DFT results

According to HSE06, as a correction to r2SCAN+rVV10, the (110) surface of Li2CdSnS4 (C2221) has an IP (HSE06, most stable facet) of 7.18 eV and an EA (HSE06) of 4.00 eV.